Formula & Symmetry & Case & Method & Length of lattice vector a [Å] & c-axis length [Å] & ρ [g/cm3] & Nearest-neighbor distance averaged over all atoms [Å] & Mean distance between the aluminum site and the 6 closest atoms [Å] \\
\hline
AlN$_5$W$_4$ & I4/m, No. 87 & under 3 GPa & DFT (PBEsol) & 6.789 & 4.196 & 14.29 & 2.045 & 2.001 \\